Calculated properties

crystal & space group & case & method & band gap calculated within the local density approximation [eV] & expt. \\
\hline
LiFeSi$_2$O$_6$ & P2$_1$, no. 4 & compare: structure & LDA & 0.00 & - \\
Li2HfO3 & C2/c & compare: structure & LDA & 4.20 & - \\
HfIrSi & P$\bar{6}$2m, no. 189 & compare: structure & LDA & 0.00 & HfIrSi (C37 (Co2Si type), Pnma): band gap = 0 eV (a metal, no gap) \\
orthorhombic-II ZrO$_2$ & - & compare: structure & LDA & 2.80 & ZrO2 (phase not stated): band gap = 5.8 eV \\